With r2SCAN+rVV10, we obtain for the band of the bend of OH bonded to Si (mixed with the Si-O stretch of OH bonded to Si; motion of the slab's own bonds; the 3rd highest in wavenumber of 3 such; one mode per cell) at the reacting site before the step O-Ru(C5H5)(CO)2* + H2O → O-Ru(OH)(CO)2* + CpH (earlier: RuCpEt(CO)2 binds at O-H and loses Et as C2H6) on α-cristobalite SiO2(101) surface with 4.9 single silanol groups per nm² (cell area 1.6 nm²) (remark: such values missed their lab check in r2SCAN+rVV10) a harmonic wavenumber of 878 cm-1.